DFT-r2SCAN run on hcp Hf in P63/mmc, dilute Ge solute finished: heat of solution of Ge on Hf's site = -0.64 eV, heat of solution of Ge on Hf's site at saturation = 1.51 eV, change of volume by one atom of Ge on Hf's site = -9.7 Å³